Compound; System; Functional; Remark; Ir 4f7/2 core-level binding energy (CLBE, Fermi-level reference, aligned to one measured peak) [eV]; Ir 4f7/2 CLS relative to the substrate component [eV]
Ir(111), with a quarter layer of O in fcc hollows (2×2); "surface Ir atom (bonded to 9 Ir, and to Si of the adsorbate; 1.2 Å below the adsorbate-free surface's top heavy atom) beside intact adsorbed SiH3, coverage 0.98 per nm²"; RPBE ΔSCF on r²SCAN+rVV10 geometries; "its lab check passed, but had no case like this; at best metastable, as a reacted form is lower"; 60.24; -0.57